Calculated properties

According to r2SCAN+rVV10, La3Pt8Ga3 [C2/m] has a compression modulus of 134 GPa.
At the r2SCAN meta-GGA level, TaZr3ScC5 [#160] shows a compression modulus of 228 GPa.
According to r2SCAN meta-GGA, Mo3B4 [#71] has a compression modulus of 322 GPa.
At the r2SCAN meta-GGA level, Ca9Ge3O2 [P-3m1] shows a compression modulus of 52 GPa.
At the r2SCAN meta-GGA level, BaMg2Pt [Cmcm] shows a compression modulus of 38 GPa.
As measured, CoSi2 (Fm-3m) has a bulk modulus of 158 GPa (298 K, 660 Å film on Si(100), from fitted C11 and C12, Brillouin scattering). According to r2SCAN+rVV10, fluorite-type cobalt disilicide [#225] has a compression modulus of 201 GPa.
According to r2SCAN+rVV10, YS2H2Cl [#11] has a compression modulus of 28 GPa.
At the r2SCAN+rVV10 level, ThGe [#225] shows a compression modulus of 93 GPa.
At the r2SCAN+rVV10 level, Sn3AgTe4 [#166] shows a compression modulus of 52 GPa.
According to r2SCAN meta-GGA, V7NbZn16Bi8O48 [#1] has a compression modulus of 81 GPa.
At the r2SCAN meta-GGA level, Eu3Rh [Pnma] shows a compression modulus of 31 GPa.
According to r2SCAN+rVV10, PbMgF6 [R-3] has a compression modulus of 33 GPa.
At the DFT (PBEsol) level, Sc6In2N [Fm-3m] shows a compression modulus of 81 GPa.
At the r2SCAN+rVV10 level, LaCoGe3 [I4mm] shows a compression modulus of 107 GPa.
At the r2SCAN meta-GGA level, GaNi4La2Si3 [#115] shows a compression modulus of 126 GPa.
At the r2SCAN+rVV10 level, Zn3Ca3Te2O12 [#230] shows a compression modulus of 125 GPa.
At the r2SCAN+rVV10 level, Al2Se3 (aluminum selenide) [#164] shows a compression modulus of 40 GPa.
At the r2SCAN+rVV10 level, V4SrO10 [#2] shows a compression modulus of 103 GPa.
According to r2SCAN meta-GGA, Ni2PdTe4 [Fd-3m] has a compression modulus of 81 GPa.
According to r2SCAN meta-GGA, Ga3BeIr4 [#123] has a compression modulus of 255 GPa.
According to r2SCAN meta-GGA, ReNb [#65] has a compression modulus of 278 GPa.
According to r2SCAN meta-GGA, G-cerium disilicate has a compression modulus of 86 GPa.
At the r2SCAN meta-GGA level, InPt12Mn3 [#123] shows a compression modulus of 225 GPa.
According to r2SCAN meta-GGA, Al2CTe [#122] has a compression modulus of 96 GPa.